First-principles data

Compound & Theory & Remark & Static dielectric constant ε_0 \\
\hline
melt-quenched amorphous Al0.65Zr0.24Si0.11O1.68 & r²SCAN & a learned potential made the glass & 11.4 \\
melt-quenched amorphous zirconium hafnium oxynitride (Hf/(Zr+Hf) = 0.36, N/(N+O) = 0.34) & r²SCAN & a learned potential made the glass & 26.3 \\
amorphous In47Ga25Sn20Al8 oxide & r²SCAN & a learned potential made the glass & 14.5 \\
melt-quenched amorphous Zr0.54Al0.23Sc0.23O1.77 & r²SCAN & a learned potential made the glass & 19.3 \\